First-principles data

Al₃NiRu (I4mm) by PET-OMat-S (machine-learned potential) => G_Hill 89.66 GPa, Young's modulus E in the Hill approximation 226.2 GPa, C11 248.9 GPa, C12 127.8 GPa, C13 102.5 GPa, C33 258.5 GPa
SnGeSi₄O₁₂ (C2) by SevenNet-l3i5 (machine-learned potential) => G_Hill 28.32 GPa, Young's modulus E in the Hill approximation 66.13 GPa, highest Γ-point phonon frequency of the simulation cell 1082 cm⁻¹, GeSi₂O₆–SnSi₂O₆ mixing energy (C2 endmembers as reference) 4.399 meV/atom, νH 0.168, polycrystalline P-wave velocity 4.691 km s⁻¹
ordered Hg₀.₅Zn₀.₅Te (P4̄m2) by Stillinger-Weber (force field) => G_Hill 16.65 GPa, Young's modulus E in the Hill approximation 44.67 GPa, C11 75.88 GPa, C12 30.47 GPa, C13 37.06 GPa, C33 63.31 GPa
Pt₂RuPd₃Si₃ (Amm2) by MACE-MPA-0 (machine-learned potential) => G_Hill 56.66 GPa, Young's modulus E in the Hill approximation 154.8 GPa, highest Γ-point phonon frequency of the simulation cell 362.4 cm⁻¹, νH 0.366, polycrystalline P-wave velocity 4.841 km s⁻¹, transverse acoustic velocity vT in polycrystalline form 2.225 km s⁻¹
ordered InP₀.₈As₀.₂ (R3m) by MACE-MPA-0 (machine-learned potential) => G_Hill 26.67 GPa, Young's modulus E in the Hill approximation 70.44 GPa, C11 107.9 GPa, C12 47.70 GPa, C13 40.63 GPa, C33 114.8 GPa
Al₂GaP₃ (Imm2) by DFT (PBE) => G_Hill 48.22 GPa, Young's modulus E in the Hill approximation 120.7 GPa
Zn₂HgCd₂Se₅ (Cm) by Stillinger-Weber (force field) => G_Hill 27.38 GPa, Young's modulus E in the Hill approximation 71.05 GPa, highest Γ-point phonon frequency of the simulation cell 318.2 cm⁻¹
β-Ge₃N₄ by PET-OMAD-S (machine-learned potential) => G_Hill 79.08 GPa, Young's modulus E in the Hill approximation 207.5 GPa, C11 293.0 GPa, C12 152.3 GPa, C13 92.72 GPa, C33 396.2 GPa [experiment: Ge3N4 (γ, spinel, Fd-3m): shear modulus 141 GPa (nanoindentation)]
Mo₃TiC₂N₂ (P3m1) by MACE-MPA-0 (machine-learned potential) => G_Hill 130.6 GPa, Young's modulus E in the Hill approximation 346.9 GPa, highest Γ-point phonon frequency of the simulation cell 574.1 cm⁻¹, TiMo₃N₄–TiMo₃C₄ mixing energy (P6̄m2 endmembers as reference) 7.288 meV/atom
TaTi4C5 (R-3m) by PET-MAD-S 1.6 (machine-learned potential) => G_Hill 174.2 GPa, Young's modulus E in the Hill approximation 421.4 GPa, C11 467.2 GPa, C12 121.9 GPa, C13 138.0 GPa, C33 444.2 GPa
CdZn₃TeSe₃ (R3m) by Stillinger-Weber (force field) => G_Hill 30.65 GPa, Young's modulus E in the Hill approximation 79.50 GPa, highest Γ-point phonon frequency of the simulation cell 315.8 cm⁻¹, Zn₃CdTe₄–Zn₃CdSe₄ mixing energy (P4̄3m endmembers as reference) 17.32 meV/atom, νH 0.297, polycrystalline P-wave velocity 4.393 km s⁻¹
Al₂NP (R3m) by MACE-MPA-0 (machine-learned potential) => G_Hill 53.11 GPa, Young's modulus E in the Hill approximation 137.8 GPa, C11 174.6 GPa, C12 76.64 GPa, C13 67.12 GPa, C33 262.1 GPa